Calculated properties

[r²SCAN] RbCaCuH4 (P2_1/m): effective mass of holes along c* = 1.7 m₀, m_h* along b = 3.0 m₀, hole mass along the a-axis = 4.5 m₀
[r²SCAN] Sc2ZrAu2 (P4/mbm): bulk resistivity times mean free path along the axis where the product is largest = 23.4 ×10⁻¹⁶ Ω m²